First-principles data

Calculations on a free-standing (001) film of 12 cation layers cut from polar orthorhombic (Pca21) Hf0.5Zr0.5O2 (polar axis c, Hf and Zr in alternate planes, 1×2 cell, with 1 × (O²⁻ added on the positive face and O²⁻ taken off on the negative face) per 53 Å² cell) with r2SCAN+rVV10 (remark: not checked against measurements) yield a mean bond length in cation layer 7 (counted from the polarization's positive face) of 2.140 Å, a mean bond length in cation layer 8 (counted from the polarization's positive face) of 2.140 Å, a mean bond length in cation layer 9 (counted from the polarization's positive face) of 2.139 Å, a mean bond length in cation layer 10 (counted from the polarization's positive face) of 2.137 Å, a mean bond length in cation layer 11 (counted from the polarization's positive face) of 2.133 Å and a mean bond length in cation layer 12 (counted from the polarization's positive face) of 2.046 Å.